- NiPtZr$_{2}$ (space group Pmn2$_{1}$): LAK (remark: doubtful: it includes the strain energy of another functional's geometry) ΔH$_{f}$ -0.78 eV atom⁻¹